Calculated properties

compound & case & method & remark & harmonic O-H stretch wavenumber [cm-1] & O-H bond length [Å] & Bader charge of H [e] \\
\hline
H interstitial in 3:1:2 (In:Mg:Zn) amorphous In-Mg-Zn oxide & charge state +1, H forms a hydroxyl on an O with two Zn neighbours (2.03, 2.10 Å) and one In (2.30 Å), nearest other O 1.71 Å from H & r2SCAN & a learned potential made the glass; this method's wavenumbers just missed their lab check & 3201 & 0.991 & 0.60 \\
interstitial H in amorphous In-Sn oxide (In:Sn = 9:1) & charge -1, as a hydroxyl whose O is bonded to In at 2.20 Å, In at 2.26 Å, In at 2.35 Å, with the next O 1.68 Å from H & r2SCAN & a learned potential made the glass; this method's wavenumbers just missed their lab check & 3012 & 1.001 & 0.60 \\
interstitial H in amorphous In-Si oxide (In:Si = 14:1) & charge +1, as a hydroxyl whose O is bonded to In at 2.17 Å, In at 2.19 Å, In at 2.32 Å, with the next O 1.83 Å from H & r2SCAN & a learned potential made the glass; this method's wavenumbers just missed their lab check & 3158 & 0.996 & 0.63 \\
hydrogen interstitial (H_i) in amorphous Ga-Sn oxide with Ga:Sn = 1:1 & charge +1, hydroxyl configuration, O coordinated to Ga at 2.00 Å and Sn at 2.04 Å, second-nearest O to H at 1.89 Å & r2SCAN & a learned potential made the glass; this method's wavenumbers just missed their lab check & 3535 & 0.977 & 0.61 \\